First-principles data

We ran HSE on the Hf_Ta defect in tetragonal TaNbW2 (P4/mmm, no. 123) (1 out of 8) and found that its energy of substitution is 0.99 eV.
We ran r²SCAN on the As_Sb^0 defect (site 1 of 3) in trigonal In2Al2AsSb3 (P3m1, no. 156) (32-atom simulation cell) and found that its mean outward displacement of first-shell atoms from the defect site is -0.126 angstrom and its maximum displacement of a host atom from its unrelaxed position is 0.129 angstrom.
We ran r²SCAN on the V_Au^0 defect in tetragonal BaMg2Au2 (I4/mmm, no. 139) (25-atom simulation cell) and found that its average DOS within approximately ±0.4 eV of the Fermi level is 0.496 states/eV per atom.
When tetragonal germanium disulfide (P42/nmc, no. 137) is calculated with MVS, the strong-absorption onset (α = 10 μm⁻¹) is 4.279 eV, the optical reflectance for 589 nm light is 18.17 %, the index of refraction at 589 nm is 2.486 and the index of refraction at 193 nm is 2.903. In the lab, GeS2 (amorphous) shows a refractive index of 2.2 (at 589 nm).
We ran mTASK on tetragonal SrSe3 (P-421m, no. 113) and found that its strong-absorption onset (α = 10 μm⁻¹) is 3.023 eV, its optical reflectance for 589 nm light is 22.02 %, its index of refraction at 589 nm is 2.768, its extinction coefficient k at 589 nm is 0.010, its index of refraction at 193 nm is 1.898 and its extinction coefficient k at 193 nm is 1.149.
We ran GGA-PBEsol on the (100) surface of Ta2NbW2Mo4 (C2/m) (6.4 Å film) and found that its theoretical energy band gap is 0.00 eV.
We ran r²SCAN on the La_Sc defect in tetragonal Sc2TiSnN (P4/mmm, no. 123) (1 out of 12) and found that its average DOS within approximately ±0.4 eV of the Fermi level is 0.800 states/eV per atom.
When the Pb_Au defect (site 4 of 4) in orthorhombic Ba2Au5As3 (C222, no. 21) (1 out of 15) is calculated with DFT-LDA (remark: doubtful: it includes the strain energy of another functional's geometry), the energy of substitution is 0.38 eV.
When the (11-20) face of trigonal InAl3N2As2 (P3m1, no. 156) (9.1 Å thick layer) is calculated with r²SCAN, the theoretical minimum direct band gap is 0.461 eV.
When the (10-10) face of hexagonal Ti2NiAl3 (P63/mmc, no. 194) (4.4 Å thick layer) is calculated with GGA-PBEsol, the total magnetic moment per atom is 0.25 μ_B/atom.
We ran r²SCAN on the (100) surface of BaZn2AsSb (P4/nmm) (4.8 Å film) and found that its γ_surf is 0.49 J m-2.
When the Mo_Ru defect in orthorhombic ruthenium diboride (Pmmn, no. 59) (1 out of 8) is calculated with r²SCAN (remark: doubtful: the average over energy may be far from the value at the Fermi level itself, and can even change the other way), the average DOS within approximately ±0.4 eV of the Fermi level is 0.188 states/eV per atom.